At the DFT (LDA) level, the (101) facet of BaFe2Si2 in I4/mmm (3.8 Å thick) (remark: doubtful: it includes the strain energy of another functional's geometry) shows a surface formation energy of 1.74 J m-2.